Simulation summary

Formula & Space group & Method & Result \\
\hline
CrO$_3$ & Ama2 & r²SCAN+rVV10 & nearest-neighbour bond length d(Cr–O) 1.56 Å \\
Ni2Cu8Au & C2/m & r2SCAN meta-GGA & distance between nearest copper atoms 2.46 Å; nearest-neighbour bond length d(Ni–Cu) 2.46 Å; nearest-neighbour bond length d(Cu–Au) 2.61 Å \\
K$_4$Np$_3$HfS$_8$ & R$\bar{3}$m & r²SCAN+rVV10 & nearest-neighbour bond length d(Hf–S) 2.62 Å; nearest-neighbour bond length d(Np–S) 2.80 Å; nearest-neighbour bond length d(K–S) 3.12 Å \\
CsNa2Cu2Cl6 & P-1 & r²SCAN+rVV10 & nearest-neighbour bond length d(Cu–Cl) 2.20 Å; nearest-neighbour bond length d(Na–Cl) 2.74 Å; nearest-neighbour bond length d(Cs–Cl) 3.39 Å \\
GaPTeS3 & P1 & r²SCAN+rVV10 & nearest-neighbour bond length d(P–S) 2.05 Å; nearest-neighbour bond length d(Ga–S) 2.30 Å; nearest-neighbour bond length d(P–Te) 2.45 Å \\
La$_2$RhPd & P2$_1$/m & r2SCAN meta-GGA & nearest-neighbour bond length d(La–Rh) 2.91 Å; nearest-neighbour bond length d(Rh–Pd) 2.98 Å \\
KPdBrF2 & Cmcm & r2SCAN meta-GGA & nearest-neighbour bond length d(Pd–F) 1.99 Å; nearest-neighbour bond length d(K–F) 2.65 Å; nearest-neighbour bond length d(Pd–Br) 2.70 Å \\
SrCoF$_4$ & I4$_1$/a & r²SCAN+U & nearest-neighbour bond length d(Co–F) 1.95 Å; nearest-neighbour bond length d(Sr–F) 2.47 Å \\
U$_4$C$_2$N & R$\bar{3}$m & r2SCAN meta-GGA & nearest-neighbour bond length d(U–C) 2.48 Å; nearest-neighbour bond length d(U–N) 2.48 Å \\
Ac$_2$PuTe$_3$ & Immm & r²SCAN+rVV10 & nearest-neighbour bond length d(Pu–Te) 3.19 Å; nearest-neighbour bond length d(Ac–Te) 3.29 Å \\
UNpBr$_6$ & C2/m & r²SCAN+rVV10 & nearest-neighbour bond length d(Np–Br) 2.88 Å; nearest-neighbour bond length d(U–Br) 2.89 Å \\
Mg6Ag2Al & Immm & r2SCAN meta-GGA & nearest-neighbour bond length d(Mg–Ag) 2.70 Å; nearest-neighbour bond length d(Ag–Al) 2.71 Å; nearest-neighbour bond length d(Mg–Al) 2.94 Å \\
Sc$_3$PtGaAl$_2$Ge$_2$ & Amm2 & r2SCAN meta-GGA & nearest-neighbour bond length d(Pt–Al) 2.56 Å; nearest-neighbour bond length d(Al–Ge) 2.58 Å; nearest-neighbour bond length d(Ga–Ge) 2.62 Å; nearest-neighbour bond length d(Sc–Pt) 2.77 Å \\
Zr5CrSb2 & I4/mcm & r2SCAN meta-GGA & distance between nearest chromium atoms 2.78 Å; distance between nearest zirconium atoms 2.78 Å; nearest-neighbour bond length d(Zr–Cr) 2.85 Å; nearest-neighbour bond length d(Zr–Sb) 2.91 Å \\
K$_3$Cr$_2$VSe$_6$ & C2/m & r2SCAN meta-GGA & nearest-neighbour bond length d(Cr–Se) 2.59 Å; nearest-neighbour bond length d(V–Se) 2.61 Å; nearest-neighbour bond length d(K–Se) 3.23 Å \\
Sr(OH)F & Pmn2$_1$ & r2SCAN meta-GGA & nearest-neighbour bond length d(O–H) 0.97 Å; nearest-neighbour bond length d(H–F) 1.89 Å; nearest-neighbour bond length d(Sr–F) 2.47 Å \\
Cs$_2$Hg$_2$ThS$_5$ & P2/c & r²SCAN+rVV10 & nearest-neighbour bond length d(Hg–S) 2.38 Å; nearest-neighbour bond length d(Th–S) 2.80 Å; nearest-neighbour bond length d(Cs–S) 3.44 Å \\
CsPuHCl$_6$ & P1 & r²SCAN+rVV10 & nearest-neighbour bond length d(H–Cl) 1.36 Å; nearest-neighbour bond length d(Pu–Cl) 2.53 Å; nearest-neighbour bond length d(Cs–Cl) 3.50 Å \\
La3AuIn3Ge2 & P-62m & r2SCAN meta-GGA & nearest-neighbour bond length d(Au–In) 2.93 Å; nearest-neighbour bond length d(In–Ge) 2.96 Å; nearest-neighbour bond length d(La–Au) 3.13 Å \\
HfTiNi2Ge4 & P4mm & r2SCAN meta-GGA & nearest-neighbour bond length d(Ni–Ge) 2.37 Å; distance between nearest germanium atoms 2.63 Å; nearest-neighbour bond length d(Ti–Ge) 2.73 Å; nearest-neighbour bond length d(Hf–Ge) 2.77 Å \\
Ba$_3$TiAs$_4$ & Pnma & r²SCAN+rVV10 & nearest-neighbour bond length d(Ti–As) 2.38 Å; distance between nearest arsenic atoms 2.48 Å; nearest-neighbour bond length d(Ba–As) 3.19 Å \\
Lu$_5$Sn$_3$O & I4/mcm & r2SCAN meta-GGA & nearest-neighbour bond length d(Lu–O) 2.17 Å; nearest-neighbour bond length d(Lu–Sn) 3.05 Å \\
C13H13N3O5 & P-1 & r²SCAN+rVV10 & nearest-neighbour bond length d(H–O) 0.97 Å; nearest-neighbour bond length d(C–H) 1.08 Å; nearest-neighbour bond length d(O–N) 1.23 Å; distance between nearest nitrogen atoms 1.27 Å; nearest-neighbour bond length d(C–O) 1.33 Å; nearest-neighbour bond length d(C–N) 1.39 Å \\
CoSbSe & P2/m & r2SCAN meta-GGA & nearest-neighbour bond length d(Co–Se) 2.38 Å; nearest-neighbour bond length d(Co–Sb) 2.53 Å \\
LiRaLaTeO$_6$ & F$\bar{4}$3m & r2SCAN meta-GGA & nearest-neighbour bond length d(Te–O) 1.92 Å; nearest-neighbour bond length d(Li–O) 2.12 Å; nearest-neighbour bond length d(La–O) 2.86 Å; nearest-neighbour bond length d(Ra–O) 2.86 Å \\
BaSrCa2Se4 & P2/m & r²SCAN+rVV10 & nearest-neighbour bond length d(Ca–Se) 2.98 Å; nearest-neighbour bond length d(Sr–Se) 3.14 Å; nearest-neighbour bond length d(Ba–Se) 3.20 Å \\
Hf$_3$MnRu$_4$ & P4/mmm & r2SCAN meta-GGA & nearest-neighbour bond length d(Mn–Ru) 2.70 Å; nearest-neighbour bond length d(Hf–Ru) 2.74 Å \\
MnPtZn & Imm2 & r2SCAN meta-GGA & nearest-neighbour bond length d(Mn–Zn) 2.69 Å; nearest-neighbour bond length d(Mn–Pt) 2.70 Å \\
Mg$_3$RhPt$_2$ & P$\bar{3}$m1 & r2SCAN meta-GGA & nearest-neighbour bond length d(Mg–Pt) 2.67 Å; nearest-neighbour bond length d(Mg–Rh) 2.67 Å \\
LaScHfPt$_2$ & I$\bar{4}$m2 & r2SCAN meta-GGA & distance between nearest platinum atoms 2.67 Å; nearest-neighbour bond length d(Hf–Pt) 2.69 Å; nearest-neighbour bond length d(Sc–Pt) 2.69 Å; nearest-neighbour bond length d(La–Pt) 3.49 Å \\
C$_{16}$H$_8$Br$_2$O$_4$ & C2/c & r²SCAN+rVV10 & nearest-neighbour bond length d(C–H) 1.08 Å; distance between nearest carbon atoms 1.36 Å; nearest-neighbour bond length d(C–O) 1.36 Å; nearest-neighbour bond length d(C–Br) 1.87 Å \\
YbPd3 & Pm-3m & r2SCAN meta-GGA & nearest-neighbour bond length d(Yb–Pd) 2.88 Å \\